| Formula | Case | Theory | Remark | Result |
|---|---|---|---|---|
| Mo (bcc) sigma-5 (310)[001] symmetric tilt boundary containing Al | one solute per 0.78 nm² of GB, occupying the most loosely packed Mo site | r²SCAN | this method missed its lab check | segregation energy from a substitutional site in bulk Mo (negative if bound) 0.04 eV |
| Ru at the coincidence interface of Mo(110) with O-terminated α-quartz SiO2(0001) | most stable interstitial site, one solute atom per 1.19 nm², matched at 17:6 surface cells, rotated by 4.7°, SiO2 strained by -0.9% and -4.3% | r²SCAN | not checked against measurements; an idealized interface, with no sites tried inside the SiO2; the partner has distorted | segregation energy from a substitutional site in bulk Mo (negative if bound) -0.80 eV |
| Re at the Mo/TiN coincidence phase boundary, (110) plane of Mo against the N-terminated (111) plane of TiN | 1 solute per 0.98 nm², 14:13 surface unit cell match, twist angle 0.8°, TiN strain 0.2% and -2.7% | r²SCAN | not checked against measurements; an idealized interface, with no sites tried inside the TiN | segregation energy from a substitutional site in bulk Mo (negative if bound) (most stable site) -0.23 eV |